Calculated properties

1. 3C-SiC [F-43m], W on Si's site, 3C polytype, charge 0, spin 1, about Td symmetry, nucleus: C with 3 Si at 1.87 Å and 1 W at 2.03 Å, 2.03 Å from the atom with the most spin, mean of 4 alike: HSE06 smallest-magnitude principal value of the ¹³C hyperfine tensor -13.8 MHz, intermediate-magnitude principal value of the ¹³C hyperfine tensor -13.8 MHz, largest-magnitude principal component of the carbon-13 HFC tensor -14.4 MHz, core-polarization contribution to the ¹³C isotropic hyperfine coupling constant 1.24 MHz